[DD-PBE0 on HSE06 geometries] B1 magnesium monoxide, pair made of a Mg vacancy defect and an Al-on-Mg substitution, charge 0, spin 1/2, about Cs symmetry, nucleus: Mg with 6 O at 2.04 to 2.14 Å, 2.14 Å from the atom with the most spin, mean of 2 alike (remark: HSE06, which gave the structure, may spread the hole too far; its structure isn't quite that of the measured centre; the isotropic part lacks core polarization): ²⁵Mg isotropic hyperfine coupling constant = 1.99 MHz, anisotropic ²⁵Mg hyperfine coupling constant b (A∥ = a + 2b) = -0.25 MHz